compound  system  theory  remark  result
reduced-density amorphous InGaZnO4 (ρ = 5.53 g cm⁻³)  In atom (neighbours O at 2.09, 2.15, 2.17, 2.19, 2.20 and 2.49 Å; nearest metal In at 3.25 Å; 2.77 Å from the defect) at interstitial H (charge +1; as a hydroxyl; nearest metals In at 2.6 Å, Zn at 2.7 Å, In at 2.8 Å, Ga at 3.0 Å and In at 3.1 Å)  HSE06 ΔSCF on r2SCAN geometries  not checked against measurements; a learned potential made the glass; without the cell's charged background, about 0.2 eV higher per unit of positive charge  In 3d core-level binding energy shift relative to the In average in the defect-free film -0.07 eV
a-SiO2 with a surface OH coverage of 4.1 per nm²  bis(acetylacetonato)dicarbonylruthenium adsorbed on a full inhibitor layer of acetic acid (bound by AcOH + OH* → C2H3O2* + H2O; 3.4 per nm²), less one molecule per cell,, 10 Pa gas pressure, 1.45 nm² cell  transition-state theory on r2SCAN+rVV10  not checked against measurements; one patch of a glass that a learned potential made; the slab has a lower form; with estimated vibrations  log10 of the fractional coverage of physisorbed or chemisorbed intact molecules in equilibrium with the gas at 250 °C, not counting reactions -6.2